Simulation summary

Calculations on hexagonal VTaC$_2$ in P-6 (-1.2% biaxial strain in the (11-20) plane) with PBE (remark: doubtful: the average over energy may be far from the value at the Fermi level itself, and can even change the other way) yield an average DOS within approximately ±0.4 eV of the Fermi level of 0.547 states/eV per atom.

With RPBE, we obtain for orthorhombic Ti$_2$CoNi$_3$Si$_6$ in Amm2 (+3% uniaxial strain along [001]) an average DOS within approximately ±0.4 eV of the Fermi level of 0.328 states/eV per atom.

With PBEsol, we obtain for Ta3AlC2 in P63/mmc an average DOS within approximately ±0.4 eV of the Fermi level of 0.204 states/eV per atom.

With LDA, we obtain for Ti3AlC2 in P63/mmc (-2% biaxial strain in the (0001) plane) (remark: doubtful: the average over energy may be far from the value at the Fermi level itself, and can even change the other way) an average DOS within approximately ±0.4 eV of the Fermi level of 0.344 states/eV per atom.

With rSCAN, we obtain for monoclinic Cu$_6$SeS$_5$ in Cm (-2.4% biaxial strain in the (010) plane) an average DOS within approximately ±0.4 eV of the Fermi level of 0.352 states/eV per atom.

Calculations on orthorhombic W$_2$ReO$_9$ in Cmmm (+1.5% uniaxial strain along [100]) with LDA (remark: doubtful) yield an average DOS within approximately ±0.4 eV of the Fermi level of 0.141 states/eV per atom.

With PBEsol, we obtain for hexagonal TaW$_2$N$_3$ in P-62c (+2.4% biaxial strain in the (0001) plane) an average DOS within approximately ±0.4 eV of the Fermi level of 0.465 states/eV per atom, an energy difference ΔE with respect to the unstrained lattice of 26.23 meV atom⁻¹ and a mean in-plane stress σ$_∥$ (positive = tensile) of 16.57 GPa.

With PBE, we obtain for monoclinic Zr$_2$TiMoSi$_8$ in P2 (+1% uniaxial strain along [100]) an average DOS within approximately ±0.4 eV of the Fermi level of 0.337 states/eV per atom, an energy difference ΔE with respect to the unstrained lattice of 0.967 meV atom⁻¹ and a uniaxial stress σ (positive in tension) of 2.106 GPa.

With PBE, we obtain for trigonal ordered NbWSe$_{2.5}$Te$_{1.5}$ in P3m1 an average DOS within approximately ±0.4 eV of the Fermi level of 0.444 states/eV per atom.

Calculations on TiMo2VTe8 in Pm (-1.2% biaxial strain in the (001) plane) with PBE+D3(BJ) yield an average DOS within approximately ±0.4 eV of the Fermi level of 0.505 states/eV per atom, an energy difference ΔE with respect to the unstrained lattice of 3.191 meV atom⁻¹ and a mean in-plane stress σ$_∥$ (positive = tensile) of -1.782 GPa.

With PBE+D3(BJ), we obtain for δ3-MoN an average DOS within approximately ±0.4 eV of the Fermi level of 0.404 states/eV per atom.

With WC, we obtain for monoclinic NaCu$_3$Ru$_2$S$_6$ in C2/m an average DOS within approximately ±0.4 eV of the Fermi level of 0.526 states/eV per atom.